Computed values

crystal	space group	method	result
P3Te2O12	No. 148	r²SCAN shifted to the HSE06 gap	ordinary index n_o at 589 nm (E ⊥ c) 1.89; n_c(589 nm) 1.74
RbUOsO6	Imma	r²SCAN shifted to the HSE06 gap	real part of the refractive index for E ∥ a at 589 nm 5.74; n_b(589 nm) 2.59; n_c(589 nm) 2.78